DFT results

Within PBEsol ΔSCF on r2SCAN geometries, a P(Si)-P(Ge) pair in zincblende Si0.5Ge0.5 (F-43m, cubic) (an ordered alloy, charge 0, atom: Ge with 1 P at 2.35 Å and 3 Si at 2.37 to 2.42 Å, 2.4 Å from the defect) (remark: such values missed their lab check; one k-point can split like atoms by about 0.3 eV) is found to have a Ge 2p XPS chemical shift relative to the defect-free host of 0.18 eV.